First-principles data

ordered Sr0.5Ca0.5MgO4 (P-1); PBE (remark: doubtful: it includes the strain energy of another functional's geometry); energy of mixing from CaMgO4 and SrMgO4 in the P21/c structure 2.648 meV/atom